## Ni(iPr-amd)2 adsorbed on Ni/Si-terminated NiSi(111), iPr-amd: N,N'-diisopropylacetamidinate
rev-vdW-DF2 results
remark: this method missed its lab check on binding energies
adsorption free energy in the harmonic approximation at 200 °C and 10 Pa: -1.82 eV
adsorption free energy in the harmonic approximation at 300 °C and 10 Pa: -1.45 eV
adsorption free energy in the harmonic approximation at 400 °C and 10 Pa: -1.09 eV

## CH3NCH2 surface species on a NbSi2(10-12) slab with silicon termination
rev-vdW-DF2 results
remark: this method missed its lab check on binding energies
adsorption free energy in the harmonic approximation at 200 °C and 10 Pa: -0.43 eV
adsorption free energy in the harmonic approximation at 300 °C and 10 Pa: -0.15 eV
adsorption free energy in the harmonic approximation at 400 °C and 10 Pa: 0.13 eV

## cyclo[C(CCH)CHCHCHCHCH] adsorbed on Mo(110)
RPBE//rev-vdW-DF2 results
remark: the same calculation in rev-vdW-DF2 missed its lab check on binding energies
adsorption free energy in the harmonic approximation at 200 °C and 10 Pa: -2.10 eV
adsorption free energy in the harmonic approximation at 300 °C and 10 Pa: -1.78 eV
adsorption free energy in the harmonic approximation at 400 °C and 10 Pa: -1.47 eV

## WO2F2 adsorbed on the Si-terminated (112) surface of tetragonal WSi2
RPBE//rev-vdW-DF2 results
remark: the same calculation in rev-vdW-DF2 missed its lab check on binding energies
adsorption free energy in the harmonic approximation at 200 °C and 10 Pa: -0.38 eV
adsorption free energy in the harmonic approximation at 300 °C and 10 Pa: -0.09 eV
adsorption free energy in the harmonic approximation at 400 °C and 10 Pa: 0.19 eV

## AlCp adsorbed on Al/Co-terminated CoAl(110)
rev-vdW-DF2 results
remark: this method missed its lab check on binding energies
adsorption free energy in the harmonic approximation at 200 °C and 10 Pa: -1.76 eV
adsorption free energy in the harmonic approximation at 300 °C and 10 Pa: -1.52 eV
adsorption free energy in the harmonic approximation at 400 °C and 10 Pa: -1.28 eV

## adsorbed H2 on Pt(111)
r2SCAN+rVV10//rev-vdW-DF2 results
remark: the same calculation in rev-vdW-DF2 missed its lab check on binding energies
adsorption free energy in the harmonic approximation at 200 °C and 10 Pa: 0.62 eV
adsorption free energy in the harmonic approximation at 300 °C and 10 Pa: 0.76 eV
adsorption free energy in the harmonic approximation at 400 °C and 10 Pa: 0.89 eV

## Si(CH3)3(N(C(CH3)(NCH3))(CH3))/Ir(111)
optB88-vdW//rev-vdW-DF2 results
remark: the same calculation in rev-vdW-DF2 missed its lab check on binding energies
adsorption free energy in the harmonic approximation at 200 °C and 10 Pa: -0.18 eV
adsorption free energy in the harmonic approximation at 300 °C and 10 Pa: 0.19 eV
adsorption free energy in the harmonic approximation at 400 °C and 10 Pa: 0.55 eV

## Al(CH3CH(CH2)CH3)3* on Al/Ni-terminated NiAl(110)
r2SCAN+rVV10//rev-vdW-DF2 results
remark: the same calculation in rev-vdW-DF2 missed its lab check on binding energies; some starts fell apart, so it may be short-lived
adsorption free energy in the harmonic approximation at 200 °C and 10 Pa: 0.06 eV
adsorption free energy in the harmonic approximation at 300 °C and 10 Pa: 0.36 eV
adsorption free energy in the harmonic approximation at 400 °C and 10 Pa: 0.65 eV

## adsorbed SiI4 on the Ru/Si-terminated (110) surface of CsCl-type RuSi
rev-vdW-DF2 results
remark: this method missed its lab check on binding energies; a pose with a barely broken bond is lower; some starts fell apart, so it may be short-lived
adsorption free energy in the harmonic approximation at 200 °C and 10 Pa: -0.03 eV
adsorption free energy in the harmonic approximation at 300 °C and 10 Pa: 0.23 eV
adsorption free energy in the harmonic approximation at 400 °C and 10 Pa: 0.49 eV

## CH2CH2CH2CH2CH2 ring adsorbed on the silicon-terminated (10-11) face of hexagonal MoSi2
rev-vdW-DF2 results
remark: this method missed its lab check on binding energies
adsorption free energy in the harmonic approximation at 200 °C and 10 Pa: 0.71 eV
adsorption free energy in the harmonic approximation at 300 °C and 10 Pa: 0.94 eV
adsorption free energy in the harmonic approximation at 400 °C and 10 Pa: 1.17 eV

## Al(CH3CH(CH2)CH3)Cl2/RhAl(110) (Al/Rh-terminated)
optB88-vdW//rev-vdW-DF2 results
remark: the same calculation in rev-vdW-DF2 missed its lab check on binding energies
adsorption free energy in the harmonic approximation at 200 °C and 10 Pa: -0.70 eV
adsorption free energy in the harmonic approximation at 300 °C and 10 Pa: -0.42 eV
adsorption free energy in the harmonic approximation at 400 °C and 10 Pa: -0.14 eV

## CO2 adsorbed on Si-terminated MnP-type RhSi(011) (axes b < a < c)
rev-vdW-DF2 results
remark: this method missed its lab check on binding energies
adsorption free energy in the harmonic approximation at 200 °C and 10 Pa: 0.40 eV
adsorption free energy in the harmonic approximation at 300 °C and 10 Pa: 0.64 eV
adsorption free energy in the harmonic approximation at 400 °C and 10 Pa: 0.88 eV

## Ru(CH2CHCHCH2)(PhEt) adsorbed on Ru(10-11), PhEt: ethylbenzene
optB88-vdW//rev-vdW-DF2 results
remark: the same calculation in rev-vdW-DF2 missed its lab check on binding energies
adsorption free energy in the harmonic approximation at 200 °C and 10 Pa: -3.54 eV
adsorption free energy in the harmonic approximation at 300 °C and 10 Pa: -3.24 eV
adsorption free energy in the harmonic approximation at 400 °C and 10 Pa: -2.95 eV

## HF surface species on a CoSi2(111) slab with silicon termination
rev-vdW-DF2 results
remark: this method missed its lab check on binding energies
adsorption free energy in the harmonic approximation at 200 °C and 10 Pa: 0.70 eV
adsorption free energy in the harmonic approximation at 300 °C and 10 Pa: 0.89 eV
adsorption free energy in the harmonic approximation at 400 °C and 10 Pa: 1.08 eV

## HCHO adsorbed on Rh(211)
rev-vdW-DF2 results
remark: this method missed its lab check on binding energies
adsorption free energy in the harmonic approximation at 200 °C and 10 Pa: -0.22 eV
adsorption free energy in the harmonic approximation at 300 °C and 10 Pa: 0.03 eV
adsorption free energy in the harmonic approximation at 400 °C and 10 Pa: 0.27 eV

## SiFI3 on the silicon-terminated IrSi(011) surface, Miller index referred to axes b < a < c
r2SCAN+rVV10//rev-vdW-DF2 results
remark: the same calculation in rev-vdW-DF2 missed its lab check on binding energies; some starts fell apart, so it may be short-lived
adsorption free energy in the harmonic approximation at 200 °C and 10 Pa: 0.44 eV
adsorption free energy in the harmonic approximation at 300 °C and 10 Pa: 0.70 eV
adsorption free energy in the harmonic approximation at 400 °C and 10 Pa: 0.96 eV

## TiCl3 adspecies on the Si termination of C54 TiSi2(111)
r2SCAN+rVV10//rev-vdW-DF2 results
remark: the same calculation in rev-vdW-DF2 missed its lab check on binding energies
adsorption free energy in the harmonic approximation at 200 °C and 10 Pa: -0.48 eV
adsorption free energy in the harmonic approximation at 300 °C and 10 Pa: -0.22 eV
adsorption free energy in the harmonic approximation at 400 °C and 10 Pa: 0.03 eV

## AlHF2/IrAl(110) with mixed Al/Ir termination
optB88-vdW//rev-vdW-DF2 results
remark: the same calculation in rev-vdW-DF2 missed its lab check on binding energies; a bond is so stretched that an adsorbate may be little more than its pieces
adsorption free energy in the harmonic approximation at 200 °C and 10 Pa: -1.67 eV
adsorption free energy in the harmonic approximation at 300 °C and 10 Pa: -1.41 eV
adsorption free energy in the harmonic approximation at 400 °C and 10 Pa: -1.15 eV

## SiF2 on the silicon-terminated PtSi(011) surface, Miller index referred to axes b < a < c
r2SCAN+rVV10//rev-vdW-DF2 results
remark: the same calculation in rev-vdW-DF2 missed its lab check on binding energies
adsorption free energy in the harmonic approximation at 200 °C and 10 Pa: -0.98 eV
adsorption free energy in the harmonic approximation at 300 °C and 10 Pa: -0.73 eV
adsorption free energy in the harmonic approximation at 400 °C and 10 Pa: -0.47 eV

## CO2 adsorbed on Al-terminated Al3Ti(110)
rev-vdW-DF2 results
remark: this method missed its lab check on binding energies
adsorption free energy in the harmonic approximation at 200 °C and 10 Pa: 0.33 eV
adsorption free energy in the harmonic approximation at 300 °C and 10 Pa: 0.58 eV
adsorption free energy in the harmonic approximation at 400 °C and 10 Pa: 0.82 eV

## adsorbed SiCl(CH3)3 on W(110)
rev-vdW-DF2 results
remark: this method missed its lab check on binding energies
adsorption free energy in the harmonic approximation at 200 °C and 10 Pa: 0.51 eV
adsorption free energy in the harmonic approximation at 300 °C and 10 Pa: 0.75 eV
adsorption free energy in the harmonic approximation at 400 °C and 10 Pa: 0.98 eV

## CH3C(CH3)NH adsorbed on Co/Si-terminated CoSi(100)
optB88-vdW//rev-vdW-DF2 results
remark: the same calculation in rev-vdW-DF2 missed its lab check on binding energies
adsorption free energy in the harmonic approximation at 200 °C and 10 Pa: -0.28 eV
adsorption free energy in the harmonic approximation at 300 °C and 10 Pa: 0.01 eV
adsorption free energy in the harmonic approximation at 400 °C and 10 Pa: 0.30 eV

## CH3CH(CH3)CH3 surface species on an Al3Ta(110) slab with aluminum termination
optB88-vdW//rev-vdW-DF2 results
remark: the same calculation in rev-vdW-DF2 missed its lab check on binding energies
adsorption free energy in the harmonic approximation at 200 °C and 10 Pa: 0.66 eV
adsorption free energy in the harmonic approximation at 300 °C and 10 Pa: 0.88 eV
adsorption free energy in the harmonic approximation at 400 °C and 10 Pa: 1.09 eV

## cyclo-[CH2CH2CH2CH2CHCH] on Al-terminated RuAl(100)
r2SCAN+rVV10//rev-vdW-DF2 results
remark: the same calculation in rev-vdW-DF2 missed its lab check on binding energies
adsorption free energy in the harmonic approximation at 200 °C and 10 Pa: 0.60 eV
adsorption free energy in the harmonic approximation at 300 °C and 10 Pa: 0.87 eV
adsorption free energy in the harmonic approximation at 400 °C and 10 Pa: 1.14 eV